formula	symmetry	case	functional	remark	Q_eff ⊥ c (300 °C, Si antisite-vacancy pair, formation + migration) [eV]	effective activation energy of diffusion perpendicular to the c axis at 300 °C, W interstitial mechanism, formation and migration included [eV]
WSi2	I4/mmm	0.2 at.% excess Si	r²SCAN + dilute-defect thermodynamics	this method missed its lab check on diffusion in compounds; a lower path may exist; may not be converged with the cell's size	5.46	13.43